First-principles data

We ran r2SCAN on Rh on Zn's site in wurtzite ZnO in P63mc (net spin 2 μB at charge +1 and 3 μB at charge 0) (remark: one vibration describes it poorly; from an extrapolated curve; such barriers missed their lab check, and real ones can be far lower) and found that its ΔEb for e⁻ capture (Marcus), initial charge state +1 is 0.10 eV, its classical barrier to hole trapping by the defect in charge state 0, from configuration-coordinate curves is 0.11 eV and its hole capture barrier from Marcus theory (initial charge state 0) is 0.11 eV. We ran HSE06 on a Sc_i center in c-Si (net spin 2 μB at charge +1 and 3 μB at charge 0) (remark: the spin is unsure; such barriers missed their lab check, and real ones can be far lower) and found that its ΔEb for e⁻ capture (Marcus), initial charge state +1 is 0.12 eV. When a Zn_Ga center in hexagonal GaN (net spin 1 μB at charge 0 and 0 μB at charge -1) is calculated with r2SCAN (remark: depends on the cell's size; such barriers missed their lab check, and real ones can be far lower), the hole capture barrier from Marcus theory (initial charge state -1) is 0.00 eV. We ran DD-r²SCAN on a vacancy of Ge next to interstitial F in zinc-blende SiGe in F-43m (an ordered alloy, net spin 0 μB at charge +1 and 1 μB at charge 0) (remark: the same atoms are lower as another defect; one charge is never the lowest (negative U); other motions may carry the capture; such barriers missed their lab check, and real ones can be far lower) and found that its ΔEb for e⁻ capture (Marcus), initial charge state +1 is 1.26 eV. When a N_O center in monoclinic HfO2 (on the O site with 3 Hf neighbours at a mean 2.08 Å, net spin 0 μB at charge +1 and 1 μB at charge 0) is calculated with HSE06 (remark: one charge is never the lowest (negative U); a lower electronic state was found; one vibration describes it poorly; the host also self-traps holes; from an extrapolated curve; such barriers missed their lab check, and real ones can be far lower), the hole capture barrier from Marcus theory (initial charge state 0) is 0.17 eV. We ran r2SCAN on a Sb_Si center in beta-Si3N4 in No. 176 (net spin 0 μB at charge +1 and 1 μB at charge 0) (remark: one charge is never the lowest (negative U); such barriers missed their lab check, and real ones can be far lower) and found that its ΔEb for e⁻ capture (Marcus), initial charge state +1 is 0.26 eV, its classical barrier to hole trapping by the defect in charge state 0, from configuration-coordinate curves is 0.57 eV and its hole capture barrier from Marcus theory (initial charge state 0) is 0.48 eV. We ran DD-r²SCAN on Si on Ga's site next to a vacancy of As in zinc-blende GaAs in F-43m (net spin 1 μB at charge +1 and 0 μB at charge 0) (remark: one charge is never the lowest (negative U); such barriers missed their lab check, and real ones can be far lower) and found that its ΔEb for e⁻ capture (Marcus), initial charge state +1 is 0.43 eV and its hole capture barrier from Marcus theory (initial charge state 0) is 0.00 eV. We ran HISS on a Ca_Al center in sapphire (Al2O3) (net spin 1 μB at charge 0 and 0 μB at charge -1) (remark: the carrier changes its orbital on the way; such barriers missed their lab check, and real ones can be far lower) and found that its hole capture barrier from Marcus theory (initial charge state -1) is 0.01 eV. We ran r2SCAN on Y on Al's site next to a vacancy of Al in wurtzite AlN in P63mc (net spin 2 μB at charge -1 and 1 μB at charge -2, in a metastable form at charge -1) (remark: such barriers missed their lab check, and real ones can be far lower) and found that its hole capture barrier from Marcus theory (initial charge state -2) is 0.58 eV. We ran HISS on Cd on Si's site in 4H-SiC in P63mc (on the hexagonal site of Si, net spin 2 μB at charge 0 and 1 μB at charge -1) (remark: such barriers missed their lab check, and real ones can be far lower) and found that its hole capture barrier from Marcus theory (initial charge state -1) is 0.40 eV. When Ir on Si's site in α-quartz SiO2 in P3221 (net spin 2 μB at charge +1 and 3 μB at charge 0, in a metastable form at charge +1) is calculated with DD-r²SCAN (remark: such barriers missed their lab check, and real ones can be far lower), the hole capture barrier from Marcus theory (initial charge state 0) is 0.43 eV. When N on O's site in InGaZnO4 in P2/m (with its cations ordered, on the O site with 3 In + 1 Zn neighbours at a mean 2.12 Å, net spin 0 μB at charge +5 and 1 μB at charge +4) is calculated with HISS (remark: it has rearranged away from the named sites; an unsure charge correction; such barriers missed their lab check, and real ones can be far lower), the ΔEb for e⁻ capture (Marcus), initial charge state +5 is 0.43 eV, the classical barrier to hole trapping by the defect in charge state +4, from configuration-coordinate curves is 0.16 eV and the hole capture barrier from Marcus theory (initial charge state +4) is 0.16 eV. We ran HISS on a nearest-neighbor N_Ge–V_Ge pair in diamond-cubic Ge in No. 227 (net spin 1 μB at charge 0 and 0 μB at charge -1) (remark: the spin is unsure; a lower electronic state was found; such barriers missed their lab check, and real ones can be far lower) and found that its ΔEb for e⁻ capture (Marcus), initial charge state 0 is 0.20 eV and its hole capture barrier from Marcus theory (initial charge state -1) is 0.03 eV. We ran HISS on a vacancy of Hf in HfSiO4 in I41/amd (net spin 1 μB at charge -3 and 0 μB at charge -4) (remark: one charge is never the lowest (negative U); the carrier changes its orbital on the way; such barriers missed their lab check, and real ones can be far lower) and found that its hole capture barrier from Marcus theory (initial charge state -4) is 0.17 eV. We ran DD-r²SCAN on a Cu_Hf center in ordered Hf0.5Zr0.5O2 in No. 7 (net spin 3 μB at charge 0 and 2 μB at charge -1) (remark: the same atoms are lower as another defect; the spin is unsure; the host also self-traps holes; such barriers missed their lab check, and real ones can be far lower) and found that its hole capture barrier from Marcus theory (initial charge state -1) is 0.01 eV. We ran HSE06 on a N_O center in monoclinic Ga2O3 (on the O site with 3 Ga neighbours at a mean 1.87 Å, net spin 0 μB at charge +1 and 1 μB at charge 0) (remark: a lower electronic state was found; from an extrapolated curve; such barriers missed their lab check, and real ones can be far lower) and found that its ΔEb for e⁻ capture (Marcus), initial charge state +1 is 0.03 eV.